Computed values

Compound, Space group, Case, Functional, Remark, Result
HgZn2Se3, Cc, "(010) surface plane, thickness t = 6.2 Å", LDA, -, electron affinity (EA) 4.0 eV
NaReF6, Fm-3m, -, r²SCAN, -, D(E) averaged from about 0.4 eV below to about 0.4 eV above EF 0.516 states/eV per atom; spin polarization around the Fermi energy 100 %; largest on-site spin moment 1.149 μ_B
Co3Al2Si, P4/mmm, -, MACE-MPA-0 (machine-learned potential), -, lowest zone-centre optic mode frequency (negative when imaginary) 146.9 cm⁻¹
USiO4, I41/a, -, MVS, doubtful, D(E) averaged from about 0.4 eV below to about 0.4 eV above EF 0.346 states/eV per atom; spin polarization around the Fermi energy 100 %